DFT results

When one NH3 molecule in amorphous BN with sp² bonding (in the ring of 9 B and 9 N forming one cell's limiting constriction, whose centre lies 2.48 Å from the nearest atom of the undistorted network, shortest contact 1.96 Å for H···N) is calculated with r²SCAN+rVV10 (remark: the glass is a bond-switching model; for the intact gas, which may also react with the glass; the barrier is only a lower bound for its path; one of the path's saddles is unconfirmed, so the barrier may be too low; a lower path may be missing), the hop length is 4.8 Å, the greatest start-to-end displacement of an atom of the glass matrix in the activated hop is 0.4 Å, the single-hop migration barrier from the shallower site (coarser settings) is 0.61 eV and the ΔE‡ for that one hop from the deeper to the shallower site (coarser settings) is 1.24 eV.
We ran r²SCAN+rVV10 on one Ne atom in phosphosilicate glass (PSG) with P:Si = 1:8 (Si32P4O74 model) (at one supercell's bottleneck, ringed by 10 Si, 1 P and 11 O atoms and centred 2.21 Å from the nearest atom of the empty host, with a closest Ne–O contact of 2.41 Å) (remark: the glass is a bond-switching model) and found that its hop length is 6.5 Å, its greatest start-to-end displacement of an atom of the glass matrix in the activated hop is 0.0 Å, its single-hop migration barrier from the shallower site (coarser settings) is 0.43 eV and its ΔE‡ for that one hop from the deeper to the shallower site (coarser settings) is 0.43 eV.